{"compound": "MgScZr2", "space_group": "P4mm", "method": "DFT-PBEsol", "lowest zone-centre optic mode frequency (negative when imaginary) [cm-1]": 93.87}
{"compound": "Ba3LaTi4O12", "space_group": "P4/mmm, #123", "method": "DFT-r2SCAN", "lattice parameter along the a axis [angstrom]": 5.634, "unit-cell parameter c [angstrom]": 7.935}
{"compound": "(10-10) MgYTl surface", "space_group": "P-62m, #189", "system": "19.4 Å thick", "method": "DFT-PBEsol", "density of electronic states g(E) within roughly 0.2 eV on either side of the Fermi level [states/eV per atom]": 0.486}
{"compound": "A15 Nb3Ge", "system": "As_Nb, 1 out of 24", "method": "PET-OMAD-S (machine-learned potential)", "energy of substitution [eV]": 0.1}
{"compound": "Cr8BC3", "space_group": "P422, #89", "method": "TPSS", "remark": "doubtful: it includes the strain energy of another functional's geometry", "mixing energy relative to Cr2B and Cr2C in the I4/mcm structure [meV atom⁻¹]": 1.751}
{"compound": "Ba3CaRh2O9", "space_group": "P-3m1", "system": "F substituting for O (next to 1 Rh), 1 in 18", "method": "r²SCAN+rVV10", "density of electronic states g(E) within roughly 0.4 eV on either side of the Fermi level [states/eV per atom]": 0.329, "spin polarization near EF [%]": -85.62, "net μ_spin per cell [Bohr magnetons]": 7, "maximum site-projected spin moment [Bohr magnetons]": 0.949}
{"compound": "MgPb2S3", "space_group": "P-3m1, #164", "method": "SG4", "theoretical maximum gap around the Fermi energy [eV]": 0.241, "theoretical energy gap between occupied and unoccupied states [eV]": 0.241}
{"compound": "Ag2Te2O7", "space_group": "Imma", "system": "V substituting for Te (site 2 of 2), 1 in 8", "method": "DFT-r2SCAN", "density of electronic states g(E) within roughly 0.4 eV on either side of the Fermi level [states/eV per atom]": 0.337}